r2SCAN run on LiAlSe2 (Aem2) finished: conduction-band effective mass = 0.34 m₀
MACE-MPA-0 (machine-learned potential) run on Sc8TeSe3 (I4mm) finished: volume per atom = 22.8 Å3/atom